Calculated properties

Crystal	Space group	Case	Method	Remark	Result	measured
VRuO3	P-1	(010) surface, 16.9 Å film	GGA-PBEsol	-	net magnetic moment 0.1 μB per atom	-
Cu4Y	Fmmm	Zr substituting for Y, on 1 of 6 sublattice sites	r2SCAN+SOC	-	density of states within about 0.4 eV of the Fermi level 0.446 states/eV per atom	-
GaInPd2	P63/mmc	-	r2SCAN+D3(BJ)-ATM	-	density of states within about 0.4 eV of the Fermi level 0.288 states/eV per atom	-
NbIr	P4/mmm	Lu substituting for Nb, 1 in 16	r2SCAN+SOC	doubtful	substitution energy 0.1 eV	-
Fe4Ga4HfIr4Ti2Zr	I-42m	-	AM05	-	computed band gap 0.0 eV	-
(110)-oriented C2Ge2Si3Sn surface	Fmm2	4.9 Å thick	LDA	doubtful: it includes the strain energy of another functional's geometry	surface energy 0.8 J/m²	-
(11-20)-oriented STeY2 surface	R3m	9.9 Å thick	r2SCAN+rVV10	-	density of states within about 0.2 eV of the Fermi level 0.638 states/eV per atom	-
Cd2GaLiS2Se2	Fmm2	-	r²SCAN	-	hole mass (harmonic mean over directions) 0.453 m_e; shear modulus (Hill average) 18.29 GPa; Young's modulus (Hill average) 48.71 GPa; highest zone-centre vibration of the computed cell 334.9 cm⁻¹; Poisson's ratio (Hill average) 0.331; longitudinal speed of sound in a polycrystal 4.035 km/s	-
(010)-oriented Ga2N5Sc3 surface	Immm	4.4 Å thick	LDA	-	computed smallest direct gap 1.117 eV	-
Pt2Si2TiZr	P-4m2	N substituting for Si (site 2 of 2), on 1 of 8 sublattice sites	r²SCAN	-	substitution energy 4.0 eV	-
ScHfAs	P4/nmm	-	GGA-PBEsol	-	volume 19 Å³ per atom	-
TiZnZr4	Cmmm	-	GGA-PBEsol	-	formation energy 0.0 eV per atom	-
zinc-blende CdSe	F-43m	(110) surface, 8.6 Å film	PBE0@PBE	-	electron affinity 3.8 eV	CdSe (wurtzite, P63mc): electron affinity 4.95 eV (300 K)
Br6Ca2Mn	C2/m	ultrathin sheet, 2-layer	rVV10	-	cleavage energy 0.2 J/m²	-
Al2As2BIn2P3	Cm	-	GGA-PBEsol	doubtful	hole mass (harmonic mean over directions) 0.339 m_e	-
Ag3Cu2	P4mm	-	r²SCAN	-	lattice constant a 2.868 Å; lattice constant c 18.21 Å; density 9.994 g/cm³; mean distance to the nearest neighbour 2.674 Å; shortest distance between two atoms 2.465 Å	-
(11-20)-oriented wurtzite CdO surface	-	14.5 Å thick	HSE	-	mean distance to the nearest neighbour 2.158 Å; distance between the film's outermost nuclei 12.71 Å; shortest distance between two atoms 2.092 Å	-
chalcopyrite ZnSnP2	I-42d	Hf substituting for Zn, 1 in 8	PET-OMat-S (machine-learned potential)	-	substitution energy 0.5 eV	-
Cd4HgSe8Zn3	Cm	neutral vacant Se site (site 5 of 8), 32 atoms per supercell, pure elements as reference	LDA	doubtful: it includes the strain energy of another functional's geometry	formation energy 3.3 eV	-
AlGa4Pd	I4/mcm	neutral Ga antisite on the Pd site, periodic cell with 24 atoms	r²SCAN	-	mean outward shift of the defect site's first shell of neighbours 0.062 Å; largest shift of a host atom 0.078 Å	-
(11-20)-oriented GeN2Zn surface	R3m	4.8 Å thick	r²SCAN	-	ionization potential 5.8 eV	-
kesterite-type Cu2Se4SnZn	-	Ir substituting for Sn, 12.5% Ir substitution	PBE0-1/3	doubtful: the cells may be in different spin or electronic states, so their differences needn't come from the stated change	computed widest gap near the Fermi level 1.254 eV	undoped Cu2Se4SnZn (I-4): band gap 1.0 eV (direct)
Al4Ga4Se5Te3	P3m1	Cl substituting for Se (site 2 of 5), on 1 of 20 sublattice sites	r2SCAN+D4	doubtful: the moment doesn't fit the electron count, so bands are partly filled on this k-mesh	net spin moment of the cell 0.778 μB; largest spin moment on one atom 0.053 μB	-
BS2	P21/c	Zn substituting for B (site 2 of 2), 1 in 8	rVV10	-	substitution energy 1.1 eV	-
CoMo4NiRu6	Cm	-	SevenNet-0 (machine-learned potential)	-	volume 14 Å³ per atom	-
(010)-oriented Cu2HgSSe3Si surface	Cm	8.0 Å thick	SevenNet-l3i5 (machine-learned potential)	-	surface energy 0.3 J/m²	-
(010)-oriented Al2As3B surface	Imm2	5.7 Å thick	GW (G₀W₀@r2SCAN)	-	computed smallest direct gap 1.482 eV	-
IrBiSe	P213	(001) surface, 12.6 Å film	LDA	-	computed band gap 0.2 eV	-
AlCo3Pt2	P4/mmm	-	EAM (force field)	-	bulk modulus 170 GPa	-
AgNiO2	-	(001)-oriented film, ca. 7 Å thick, in the ordered crystal's own setting, outermost Ag sites occupied by Na	r²SCAN	-	largest spin moment on one atom 0.939 μB	-
Al3Co3Hf2Ru3Zr	Imm2	-	vdW-DF3-opt1	-	density of states within about 0.4 eV of the Fermi level 0.252 states/eV per atom; energy of mixing from HfRuCoAl and ZrRuCoAl in the F-43m structure 0.415 meV/atom	-
(100)-oriented La2Pd2Sn surface	P4/mbm	11.7 Å thick	r²SCAN	-	surface energy 1.2 J/m²	-